We ran r²SCAN-D4//ωB97X-D3(BJ) on gaseous La(OAc)3 (name: tris(acetato)lanthanum) (remark: not checked against measurements; this method's vertical and adiabatic electronic energies are in an impossible order, so at least one is poor) and found that its vertical ionization energy is 9.08 eV and its AIE (cation rearranges) is 9.15 eV.

We ran ωB97M-V//ωB97X-D3(BJ) on gaseous CoCp(PF3) (name: (cyclopentadienyl)(trifluorophosphine)cobalt) (remark: not checked against measurements) and found that its vertical ionization energy is 7.60 eV, its adiabatic electron affinity is 1.12 eV and its anion vertical electron detachment energy (VEDE) is 1.92 eV.

When gaseous AlCl2(NEt2) (name: dichloro(diethylamido)aluminium) is calculated with CCSD(T)//ωB97X-D3(BJ), the vertical ionization energy is 8.76 eV.

We ran r²SCAN-D4//ωB97X-D3(BJ) on gaseous MoO2(NH2)(iPr-amd) (name: amido(N,N'-diisopropylacetamidinato)dioxomolybdenum) (remark: not checked against measurements) and found that its vertical ionization energy is 7.65 eV, its adiabatic ionization energy is 7.41 eV, its EA_v is 0.13 eV, its adiabatic electron affinity is 0.88 eV and its anion vertical electron detachment energy (VEDE) is 1.69 eV.

When gaseous MoI4 (name: molybdenum tetraiodide) is calculated with CCSD(T)//ωB97X-D3(BJ) (remark: not checked against measurements; this method's vertical and adiabatic electronic energies are in an impossible order, so at least one is poor), the vertical ionization energy is 7.70 eV and the adiabatic ionization energy is 7.84 eV.

We ran CCSD(T)//ωB97X-D3(BJ) on gaseous SnMe3(iPr) (name: isopropyltrimethyltin) (remark: not checked against measurements) and found that its vertical ionization energy is 8.88 eV and its adiabatic ionization energy is 7.93 eV.

We ran PBE0-D3(BJ)//ωB97X-D3(BJ) on gaseous NbO(OH)(OiPr)2 (name: hydroxodiisopropoxooxoniobium) (remark: not checked against measurements) and found that its vertical ionization energy is 9.57 eV, its adiabatic ionization energy is 9.15 eV, its adiabatic electron affinity is -0.03 eV and its anion vertical electron detachment energy (VEDE) is 1.05 eV.

We ran ωB97M-V//ωB97X-D3(BJ) on gaseous VCp(OH) (name: (cyclopentadienyl)(hydroxo)vanadium) (remark: not checked against measurements) and found that its vertical ionization energy is 7.05 eV and its adiabatic ionization energy is 6.91 eV.

We ran CCSD(T)//ωB97X-D3(BJ) on gaseous TaCl5(NH3) (name: amminepentachlorotantalum) (remark: not checked against measurements) and found that its vertical ionization energy is 10.61 eV, its adiabatic ionization energy is 9.86 eV, its EA_v is 1.98 eV, its adiabatic electron affinity is 2.29 eV and its anion vertical electron detachment energy (VEDE) is 2.52 eV.

We ran PBE0-D3(BJ)//ωB97X-D3(BJ) on gaseous MnCp(CO)(CNMe) (name: carbonyl(cyclopentadienyl)(methyl isocyanide)manganese) (remark: not checked against measurements; a ground state's spin is unsure) and found that its vertical ionization energy is 5.98 eV, its adiabatic ionization energy is 5.80 eV, its EA_v is 0.16 eV and its adiabatic electron affinity is 0.96 eV.

When gaseous SeMePh (name: methyl(phenyl)selenium) is calculated with ωB97M-V//ωB97X-D3(BJ) (remark: not checked against measurements), the vertical ionization energy is 7.78 eV and the adiabatic ionization energy is 7.69 eV.